First-principles data

compound, space group, functional, unit-cell edge length a [Å], c [Å]
W4Se7Te, No. 156, PBE+D3(BJ), 3.307, 25.82